Computed values

BaZnPF (P4/nmm) by HSE06 -> energy of formation -2.0 eV/atom
SnP2O7 (R-3) by r²SCAN+rVV10 -> density 3.58 g/cm³, energy above competing phases 7 meV/atom, cohesive energy 5.32 eV/atom
AgSH (R3m) by r²SCAN+rVV10 -> hole mass in the heaviest direction 11.74 mₑ, holes' distance to the next band at their edge 0.29 eV, least vertical distance from the electrons' band to the next, near its edge 4.39 eV, holes' least distance to the next band, among the states near their edge 0.00 eV, distance from the electrons' edge to the other spin's 0.00 eV, distance from the holes' edge to the other spin's 0.00 eV
Rb$_4$ZnO$_3$ (P6$_3$/mmc), gap: HSE06, wavelength: 589, thickness: 500 by r²SCAN with independent particles and HSE06's gap, where absorption reaches 1 per μm -> photon energy at which absorption reaches 1 per μm 1.73 eV
HgAsO$_3$ (P-31m) by HSE06 -> static permittivity 12
CuIn$_3$S$_5$ (C222) by HSE06+D3 -> calculated band gap 1.5 eV
Li$_2$CrO$_4$ (Cmcm) by the Bethe-Salpeter equation (on r²SCAN's bands) -> binding energy of the lowest singlet exciton by the Bethe-Salpeter equation 2.318 eV, height of the first bright exciton above the lowest singlet 526 meV, total oscillator strength of the first bright exciton 0.26 per nm³, best-polarised oscillator strength of the first bright exciton 0.8 per nm³, height of the lowest singlet exciton above the lowest triplet 329.2 meV
RbB5C (P4mm) by r²SCAN, of the electrons alone, at long wavelengths -> refractive index 2.431, birefringence 0.027
LuCd$_3$ (Cmcm) by r2SCAN -> phonon-limited resistivity at 300 K 14 μΩ cm
MgZn$_4$As$_3$Br (P6$_3$mc) by r2SCAN -> energy of formation -0.4 eV/atom
InCl$_3$ (C2/m) by r²SCAN+rVV10 -> density 3.49 g/cm³, energy above competing phases -353 meV/atom, cohesive energy 3.11 eV/atom; vs lab value: density 3.45 g/cm³, cohesive energy 2.92 eV per atom (heats of formation)
Cs$_2$TlAsBr$_6$ (R-3) by r²SCAN+rVV10 -> net moment 0.0 μB/atom
Sr3Ca3P2Cl6 (I213) by r2SCAN -> volume 29 Å³/atom
SnClF (Pnma) by rev-vdW-DF2 -> energy of formation -1.8 eV/atom
KNaSe$_3$ (Cmc2$_1$) by r²SCAN+rVV10 -> volume 27 Å³/atom
Pd2InSb (Fm-3m) by HSE06 -> calculated band gap 0.0 eV